Calculated properties

r²SCAN predicts that Cu2In2O5 in Pna21 has a calculated smallest direct gap of 1.13 eV.

r²SCAN predicts that orthorhombic Bi2O2S (bismuth oxysulphide) in Pnnm, #58 has a calculated smallest direct gap of 1.65 eV and a calculated band gap including spin-orbit coupling of 0.92 eV.